Simulation summary

ωB97M-V//ωB97X-D3(BJ) gives the gas-phase dissociative ionization e⁻ + GaCl(NH2) → Ga(NH2)⁺ + Cl + 2 e⁻ (remark: not checked against measurements) a thermochemical threshold energy at 0 K of 10.88 eV. HSE06 gives the O vacancy neighboring the O vacancy (V_O–V_O) in rocksalt MgO (charge +1, spin 1/2, about D2h symmetry, nucleus: Mg with 5 O at 2.05 to 2.10 Å, 3.09 Å from the atom with the most spin, mean of 4 alike) (remark: the isotropic part lacks core polarization) an isotropic ²⁵Mg hyperfine coupling a of -7.80 MHz and an axial ²⁵Mg hyperfine coupling b (A∥ = a + 2b) of -0.95 MHz. HSE06 on r2SCAN geometries gives an O atom (bonded to 2 In, 1 Ga and 1 Zn; 3.41 Å from the defect) at an O vacancy (charge 0; the missing O was bonded to 1 In, 1 Ga and 2 Zn; nearest metals In at 1.5 Å, Ga at 1.8 Å, Zn at 1.8 Å, Zn at 2.8 Å and Ga at 3.7 Å) in amorphous In-Ga-Zn oxide (In:Ga:Zn = 2:1:1) (remark: such values missed their lab check; a learned potential made the glass) a quadrupole coupling C_Q of ¹⁷O of -2.71 MHz. RPBE//r2SCAN+rVV10 gives the reaction Hf* + 4 Cl* + CO(g) → Hf vacancy + HfCl4(CO)(g) at a top Hf atom (originally bonded to 4 O and 3 Cl) on chlorinated monoclinic HfO2(-111), with 9.2 Cl per nm² (1.31 nm² cell) (remark: not checked against measurements; includes the strain of a crowded layer; may include a rearrangement of the surface) an overall reaction energy per atom removed of -2.49 eV. HSE06 on r2SCAN geometries gives an O atom (bonded to 2 In and 1 Ga; 3.91 Å from the defect) at interstitial H (charge +1; as a hydroxyl; nearest metals Ga at 2.4 Å, In at 2.7 Å, In at 2.8 Å, Ga at 3.1 Å and Ga at 3.3 Å) in amorphous In-Ga oxide (In:Ga = 1:1) (remark: such values missed their lab check; a learned potential made the glass) a quadrupole coupling C_Q of ¹⁷O of 5.16 MHz. ωB97M-V/C-PCM//B3LYP-D4 gives the aqueous cleavage of the Si-N bond of Si(NHSiH3)(NH2)2-NHSiH3 (a cluster model of silicon nitride) by HF2⁻ (3 further explicit waters, etchant at 1 mol/L, associative path) (remark: this method missed its lab check; probably overstates the barrier, as another protonated group would leave first; ωB97M-V's Si-N barriers are far below those from measured etch rates) a Gibbs energy barrier at 25 °C (largest rise from the reactants or any minimum reached first) of 62.6 kJ/mol and a log10 of the Eyring rate per bond in s⁻¹ (25 °C, 1 mol/L of etchant) of 1.8. RPBE//rev-vdW-DF2 gives the surface reaction Ru(C₂H₅)* + H* = Ru* + C₂H₆* on the (101̄1) facet of Ru (remark: the saddle is only one stage's, and another may be higher; DFT didn't follow the whole path) an activation barrier from the separately adsorbed reactants of 0.95 eV. PBE0-D3(BJ) predicts that gaseous HfCp(NMe2)3 has a shortest Hf-C distance (centre to ligand) of 2.515 Å, a longest Hf-C distance (centre to ligand) of 2.555 Å, a Hf-N distance (centre to ligand) of 2.044 Å, an intrinsic atomic orbital charge on the central Hf of 1.34 e and a Bader charge on the central Hf of 2.39 e. PBEsol ΔSCF on r2SCAN+rVV10 geometries predicts that a surface O atom (bonded to H and Ga; accepting an H bond from O; 0.4 Å below the surface's top heavy atom) of OH-terminated amorphous InGaZnO₄ (6.9 OH nm⁻²) (remark: its lab check passed, but had no case like this; one small patch, and a learned potential made the glass; the surface is metastable, as it has a lower form) has a core-level O 1s binding energy (from the vacuum level, calibrated to one measured line) of 536.46 eV and a core-level O 1s binding-energy shift (relative to the substrate's own line) of 1.81 eV. HSE06 gives Te adatom on free-standing monolayer 2H-MoS₂ (remark: such sites, shapes and spins missed their lab check) a height of the Te atom above the sheet's outer atomic plane (charge 0) of 2.30 Å, a Bader charge of the Te atom (charge 0) of 0.08 e, a net spin moment (charge -1) of 1 μB, a distance from the Te atom to its nearest neighbour, S (charge -1) of 2.40 Å, a height of the Te atom above the sheet's outer atomic plane (charge -1) of 2.45 Å and a Bader charge of the Te atom (charge -1) of -0.15 e. rev-vdW-DF2//r2SCAN+rVV10 predicts that the reaction Hf* + 4 F* + 2 SiH4(g) → Hf vacancy + HfH2F2(g) + 2 SiH3F(g) at a top Hf atom (originally bonded to 6 F) on HfF₄ surface with (100) orientation (lateral cell area of 1.52 nm²) (remark: r2SCAN+rVV10 missed its lab check on which materials etch) has an overall reaction energy per atom removed of 4.87 eV. GGA-PBEsol predicts that diffusion of the Al vacancy along the Σ9 (221)[1-10] symmetric tilt grain boundary in CsCl-type NiAl (remark: not checked against measurements) has a migration barrier (along [1-10]) of 1.40 eV, a migration barrier (along [11-4]) of 1.66 eV, a migration barrier in the easiest direction minus the bulk's of -0.50 eV and a migration barrier in the easiest direction minus the bulk's, plus the segregation energy of -0.78 eV.